DFT results

Formula  Case  Functional  Remark  Result
perovskite CaTiO3 with 2 Nd substituting for Ca and 1 Ca vacancy per 8 formula units  energetically lowest arrangement found, zero-stress geometry, Pmm2, pseudocubic a ≤ b ≤ c (a shortest, c longest)  LDA  not checked against measurements; the perovskite cell's tilts and polarity may come from its cation order  ⟨B–X–B⟩ angle (B = octahedral cation, X = bridging anion) 154.6 deg
perovskite CaTiO3 with 1 Na for Ca and 1 F for O in 8 formula units  lowest arrangement found, stress-free, space group Pm, pseudocubic axes a ≤ b ≤ c  LDA  not checked against measurements; the perovskite cell's tilts and polarity may come from its cation order  ⟨B–X–B⟩ angle (B = octahedral cation, X = bridging anion) 153.1 deg; largest departure of a unit-cell angle from 90° 1.2 deg
perovskite CaTiO3 with 1 La for Ca and 1 Na for Ca in 8 formula units  lowest arrangement found, stress-free, space group Pm, pseudocubic axes a ≤ b ≤ c  LDA  not checked against measurements; the perovskite cell's tilts and polarity may come from its cation order  ⟨B–X–B⟩ angle (B = octahedral cation, X = bridging anion) 154.7 deg; largest departure of a unit-cell angle from 90° 0.8 deg
perovskite CaTiO3 with 4 Ca replaced by Nd and 4 Ti by Al in a supercell of 8 formula units  SG P1, 1 SQS cell, unstressed, pc axes a ≤ b ≤ c  PBEsol  not checked against measurements; the perovskite cell's tilts and polarity may come from its cation order  ⟨B–X–B⟩ angle (B = octahedral cation, X = bridging anion) 158.2 deg; largest departure of a unit-cell angle from 90° 0.2 deg